polar Pca2₁ HfO2 containing Mg on 3.12% of cation sites together with compensating O-site vacancies on 1.56% of O sites, (111) film, -2% biaxial strain, Hf31MgO63 SQS cell, homogeneous polarization switching via the tetragonal phase by r2SCAN+rVV10 => average anion displacement relative to the cations 0.558 Å, path-averaged Z* per anion -1.95 e